Task: estimate the HSE06 on r2SCAN geometries result for an O atom (bonded to 2 In, 1 Ga and 1 Zn; 3.70 Å from the defect) at interstitial H (charge -1; as a hydroxyl; nearest metals Zn at 2.5 Å, In at 2.6 Å, Zn at 2.6 Å, Zn at 2.9 Å and Zn at 3.0 Å) in amorphous In-Ga-Zn oxide (In:Ga:Zn = 1:1:2) (remark: such values missed their lab check; a learned potential made the glass; it may ionize in a larger cell; metals trap two of the electrons, and in HSE06 such forms are almost never as stable as charge +1; includes a lasting rearrangement of the glass; the sign means little, as η is near 1).
Answer: ¹⁷O quadrupolar coupling constant C_Q 3.02 MHz

Task: estimate the PBEsol (partly with r2SCAN force constants) + T-matrix and Boltzmann transport result for the point defect S_C in 4H-SiC (4H, hex. C site, net charge +2, 1E+20 defects/cc, excl. free-carrier scattering, orientation avg.) (remark: the same calculation in r2SCAN missed its lab check on dopants that give free carriers; the defect's scattering is probably a little low).
Answer: κ_lat(200 K) 506 W/(m K), κ_lat(400 K) 187 W/(m K) and κ_lat(600 K) 119 W/(m K)

Q: What does transition-state theory on r2SCAN+rVV10 give for the reaction [C6H6N]* + MoO2Cl2 → Cl* + [C6H6N]MoO2Cl at a full inhibitor layer of aniline (bound by aniline + OH* → C6H6N* + H2O; 3.4 per nm²), less one molecule per cell, on amorphous SiO2 with 4.1 OH/nm² (1.45 nm² surface unit cell, gas-phase pressure of 10 Pa) (remark: not checked against measurements; one patch of a glass that a learned potential made; the slab has a lower form; with estimated vibrations)?
A: The base-10 logarithm of the per-site net rate in s⁻¹ at 250 °C, assuming no competing reactions is -9.3, the base-10 logarithm of the per-site net rate in s⁻¹ at 400 °C, assuming no competing reactions is -7.3 and the base-10 logarithm of the per-site net rate in s⁻¹ at 550 °C, assuming no competing reactions is -5.9.

Q: What does ωB97M-V//ωB97X-D3(BJ) give for the gas-phase dissociation GeCl2(OiPr)⁻ → GeCl2⁻ + OiPr (remark: not checked against measurements)?
A: The dissociation energy (T = 0 K) is 3.87 eV.

Q: What does CCSD(T)//ωB97X-D3(BJ) give for the gas-phase dissociative electron attachment e⁻ + GeMe(OH)3 → GeMe(OH)2⁻ + OH (remark: not checked against measurements)?
A: The 0 K thermochemical threshold energy is 2.78 eV.

Task: estimate the DFT-r2SCAN result for an O atom (neighbours Zn at 1.92 Å (which has 4 O), Zn at 2.03 Å (4 O), In at 2.09 Å (6 O), In at 2.28 Å (6 O); 1.77 Å from the defect) at an O vacancy (charge +2; the missing O was bonded to 1 In, 1 Ga and 2 Zn; nearest metals Zn at 1.6 Å, In at 2.3 Å, Zn at 2.3 Å, Ga at 2.7 Å and In at 3.4 Å) in InGaZnO4 quenched into the amorphous state at 270 K ps⁻¹ (remark: not checked against measurements; a learned potential made the glass; without the cell's charged background, about 0.2 eV higher per unit of positive charge; with the core hole its sign may differ).
Answer: initial-state chemical shift of the O 1s binding energy from its mean in the defect-free film 0.56 eV and initial-state contribution to the O 1s binding energy shift, referenced to the same atom with no defect present 1.02 eV

Q: What does HSE06 at r2SCAN's lattice give for the (Hf_Al–H_i) defect complex in α-Al2O3 (space group R-3c, #167) (charge -2, C1 symmetry, local vibrational mode: the 2nd highest of 3)?
A: The harmonic vibrational wavenumber is 1758 cm^-1.

Q: What does PBEsol (partly with r2SCAN force constants) + T-matrix and Boltzmann transport give for the point defect Y_Si in Si (defect charge -1, Y in a relaxed off-site position, scattering by free carriers excluded, 1e20 defects per cm³) (remark: the same calculation in r2SCAN missed its lab check on dopants that give free carriers; from a small supercell, whose images affect the defect strongly; rough, as it relaxed to another structure than r2SCAN's; that move may be an artifact of one k-point; rough, as its distortion may be an artifact of one k-point)?
A: The phonon thermal conductivity at 300 K with mean free paths limited to 20 nm by boundary scattering is 9.22 W/(m K), the phonon thermal conductivity at 300 K with mean free paths limited to 100 nm by boundary scattering is 14.1 W/(m K) and the phonon thermal conductivity at 300 K with mean free paths limited to 1000 nm by boundary scattering is 18.5 W/(m K).

Task: estimate the DFT-HSE06 result for Si_2O≡Si dangling bond near the interface in Si(001)/SiO2/Al2O3 (0.6 Å beneath the top (001) surface of Si in contact with SiO2, interface 1) (remark: one site in one model).
Answer: total spin magnetisation in charge state +1 0.00 μ_B, distance from the Si atom to its nearest bonded neighbor, O, in the +1 charge state 1.593 Å and atomic charge of Si in the intrinsic atomic orbital basis, charge state +1 0.85 e

Q: What does HSE06 ΔSCF on r2SCAN geometries give for an O atom (neighbours Ga at 1.88 Å (which has 5 O), Ga at 1.89 Å (4 O), Zn at 2.10 Å (4 O), Zn at 2.12 Å (6 O)) in amorphous In-Ga-Zn oxide (In:Ga:Zn = 2:3:1) (defect-free, quenched sample 1) (remark: not checked against measurements; a learned potential made the glass)?
A: The oxygen 1s core-level binding energy minus its mean value in the film without defects is -0.09 eV.

Task: estimate the PW6B95-D3(BJ)//ωB97X-D3(BJ) (ωB97X-V for some structures) result for the reactant complex of the gas-phase ligand exchange Ni(tmeda)Cl2 + Si2H6 → NiH(tmeda)Cl + SiH3SiH2Cl (triplet; tmeda: tetramethylethylenediamine) (remark: not checked against measurements).
Answer: H(298 K) − ΣH(free reactants, 298 K) -31.3 kJ mol⁻¹

Q: What does DFT-HSE06 give for the O vacancy in TaN(001)/a-Al2O3/TaN(001) (in amorphous Al2O3, 5.2 Å from the outermost electrode layer at interface 1, site with 3 Al nearest neighbours, areal density 8.0×10¹³ cm⁻²) (remark: one site in one model)?
A: The charge state at the electrode Fermi level is 0.00 e and the shortest cross-vacancy Al-Al distance is 2.42 Å.

Task: estimate the DFT-PBEsol result for the point defect Sn_Ti in C54 TiSi2 (space group Fddd, #70) (remark: not checked against measurements).
Answer: P_min, lowest principal value of the elastic dipole tensor Pij (P > 0 for expansion) 5.9 eV, intermediate eigenvalue of the elastic dipole tensor (positive for lattice expansion) 9.2 eV and P1 (elastic dipole principal values ordered P1 ≥ P2 ≥ P3, positive for dilatation of the crystal) 15.5 eV

Q: What does CCSD(T)//PBE0-D3(BJ) give for the gas-phase reaction Sn(iBu)Cl3 → SnCl3 + iBu?
A: The bond-breaking enthalpy at 298 K is 287.6 kJ mol⁻¹.

Task: estimate the rev-vdW-DF2 result for IrAl (111) (space group Pm-3m, #221) (outer planes as cut: Al/Ir/Al/Ir at depths of 0.0/0.9/1.7/2.6 Å) (remark: not checked against measurements).
Answer: surface energy (at mid-range chemical potentials) 1.99 J/m^2, surface energy (Al-poor limit) 2.36 J/m^2 and surface energy (Al-rich limit) 1.61 J/m^2

Q: What does RPBE + transition-state theory with r2SCAN vibrations give for VSi2 (space group P6222, #180) (stoichiometric compound) (remark: the same calculation in r2SCAN missed its lab check on diffusion in compounds; leaves out a mechanism that could be faster; a lower path may exist)?
A: The Arrhenius activation energy of the basal-plane mass-transport diffusion coefficient of complete formula units (not a tracer coefficient) at 300 °C is 6.44 eV, the log10 D of whole formula units (D in cm²/s, net transport, not tracer) at 100 °C, perpendicular to the c axis is -85.0, the log10 D of whole formula units (D in cm²/s, net transport, not tracer) at 300 °C, perpendicular to the c axis is -54.7 and the log10 D of whole formula units (D in cm²/s, net transport, not tracer) at 400 °C, perpendicular to the c axis is -46.3.

Q: What does PBEsol + Kubo-Greenwood give for randomly distributed substitutional Ru on Rh sites in RhAl (space group Pm-3m, #221) (c = 2.8/100 per lattice site, or 6% relative to Rh sites only, static ions, directional average) (remark: not checked against measurements; the extrapolation to zero broadening is over 20% unsure; may be somewhat high, as the method gives the perfect crystal a resistivity too)?
A: The residual resistivity ρ0 is 4.0 uOhm cm and the specific residual resistivity of the defects ρ0/c is 1.4 μΩ cm per % of sites.

Task: estimate the a collision-limit estimate on r2SCAN-D4//PBE0-D3(BJ) result for the gas-phase reaction BiCl2(OMe) → BiCl2 + OMe (remark: not checked against measurements).
Answer: maximum possible log10 k∞ at 200 °C, k∞ in s⁻¹ -7.8, maximum possible log10 k∞ at 300 °C, k∞ in s⁻¹ -3.2 and maximum possible log10 k∞ at 400 °C, k∞ in s⁻¹ 0.0

Task: estimate the DFT-r2SCAN result for an O atom (bonded to 2 In and 1 Zn; 2.61 Å from the defect) at interstitial H (charge +1; as a hydroxyl; nearest metals Zn at 2.7 Å, In at 2.7 Å, In at 2.9 Å, Zn at 3.0 Å and In at 3.2 Å) in amorphous In-Zn mixed oxide with a molar In-to-Zn ratio of 2:1 (remark: such values missed their lab check; a learned potential made the glass).
Answer: ¹⁷O quadrupolar coupling constant C_Q 5.18 MHz and ηQ 0.49

Q: What does RPBE//rev-vdW-DF2 give for the dissociation of adsorbed HCOO into adsorbed HCO and O on Ru(0001)?
A: The activation energy from the adsorbed reactant is 1.13 eV.

Q: What does dielectric-dependent range-separated hybrid r2SCAN give for freestanding monolayer 2H-MoS2 with NH3 at the S site (remark: the same atoms are lower as another defect; such values missed their lab check)?
A: The (+1/0) level relative to the valence band maximum is 0.73 eV, the (+1/0) level's depth below the conduction band minimum is 2.02 eV, the (+1/0) transition level referenced to vacuum is -5.92 eV, the (0/-1) level relative to the valence band maximum is 2.19 eV, the (0/-1) level's depth below the conduction band minimum is 0.56 eV and the (0/-1) transition level referenced to vacuum is -4.47 eV.

Q: What does transition-state theory on rev-vdW-DF2//r2SCAN+rVV10 give for MoO2Cl2 adsorbed on a full inhibitor layer of butylphosphonic acid (bound by BuPO3H2 + OH* → PC4H10O3* + H2O; 3.3 per nm²) on amorphous HfO2 with 6.7 OH per nm² (1.19 nm² cell, gas at 10 Pa) (remark: not checked against measurements; one patch of a glass that a learned potential made; the reference layer relaxed to a lower form; with estimated vibrations)?
A: The log10 of the equilibrium fractional coverage of the molecular (non-dissociated) precursor state at 400 °C, ignoring its reactions is -10.5.

Task: estimate the LAK on r2SCAN geometries result for a Ga atom (bonded to 4 O at 1.81 to 1.91 Å) in amorphous In-Ga-Zn oxide (In:Ga:Zn = 3:1:2) (defect-free, quenched sample 7) (remark: such values missed their lab check; a learned potential made the glass).
Answer: quadrupole interaction constant C_Q of the ⁷¹Ga nucleus 24.6 MHz

Task: estimate the DFT-r2SCAN result for Al migration by the interstitial mechanism in Ti5Si3 (space group P63/mcm).
Answer: transition-state aluminum magnetic moment 0.0 μ_B, transition-state relaxation volume 18.0 Å³, shortest Al–Ti separation in the transition-state geometry 2.33 Å and shortest Al–Si separation in the transition-state geometry 2.83 Å

Task: estimate the scalar-relativistic r2SCAN result for an isolated neutral C–Tc atom pair (spin-polarized (unrestricted), lowest state found) (remark: spin-contaminated, so the true ground state's may differ).
Answer: number of unpaired electrons (nα − nβ) at r = 1.2 Å 1

Task: estimate the DFT-HSE06 result for one N atom replacing one O atom in amorphous In-Ga-Zn oxide (In:Ga:Zn atomic ratio 2:1:1) (O site, d(O–Ga) = 1.83, 1.84 Å and d(O–Zn) = 2.03 Å in the pristine structure, EF = E_CBM, chemical potentials from ½N2 and ½O2) (remark: a learned potential made the glass; not checked against measurements, and a related check on crystals missed; a single hole may be bound too weakly; one site in one model).
Answer: formation energy at charge 0 4.78 eV

Q: What does DFT-HSE06 give for the point defect N_As in cubic BAs (μi = μi(pure element) for every species) (remark: not checked against measurements)?
A: The midgap formation energy is 1.79 eV, the thermodynamically stable charge state at EF = E_VBM + Eg/2 is 0.00 e, the formation energy in the 0 charge state with the Fermi level at the valence band maximum is 1.79 eV and the formation energy in the -1 charge state with the Fermi level at the valence band maximum is 3.55 eV.

Task: estimate the scalar-relativistic r2SCAN result for an isolated pair of neutral Al and As atoms (lowest electronic state found).
Answer: E(HOMO) at a distance of 0.5 Å -4.75 eV, E(HOMO) at a distance of 0.6 Å -6.59 eV, E(HOMO) at a distance of 0.7 Å -6.74 eV, E(HOMO) at a distance of 0.8 Å -6.88 eV, E(HOMO) at a distance of 0.9 Å -6.95 eV and E(HOMO) at a distance of 1 Å -6.97 eV

Q: What does r2SCAN+rVV10 give for Mo(CO)6 adsorbed on a full inhibitor layer of acetylacetone (enol) (bound by Hacac → C5H7O2* + ½ H2; 3.3 per nm²), less one molecule per cell, on clean (110) surface of molybdenum (slab cell with a surface area of 1.54 nm²) (remark: not checked against measurements)?
A: The adsorption energy of the intact molecule, negative when bound is -0.52 eV.

Task: estimate the DD-RSH-CAM result for the point defect Ca_Al in InAl7N8 (space group Cm, #8) (alloy with ordered site occupancy, 2a crystallographic site with 4 adjacent nitrogen atoms, 1.91 Å away on average) (remark: a further charge may be stable; this method missed its lab check).
Answer: most positive stable charge state 0.00 e and lowest stable charge state -1 e

Q: What does r2SCAN + T-matrix and Boltzmann transport give for the point defect Ti_Ga in corundum-type Ga2O3 (N_defect = 1e20 cm^-3, charge state +1, free-carrier scattering omitted) (remark: this method missed its lab check on dopants that give free carriers; the defect's scattering is probably a little low)?
A: The mean defect scattering rate of 1.5 THz phonons is 0.23 ns⁻¹, the mean defect scattering rate of 2 THz phonons is 0.92 ns⁻¹, the mean defect scattering rate of 3 THz phonons is 8.0 ns⁻¹, the mean defect scattering rate of 4 THz phonons is 33 ns⁻¹, the mean defect scattering rate of 6 THz phonons is 24 ns⁻¹ and the mean defect scattering rate of 8 THz phonons is 69 ns⁻¹.

Q: What does r2SCAN+rVV10//rev-vdW-DF2 give for an adlayer of CH on N-terminated ε-TaN(10-11) (1.12 nm² cell) (remark: not checked against measurements)?
A: The mean formation energy per adsorbate at 10.7 per nm², against CH4(g) and H2(g) is 1.88 eV.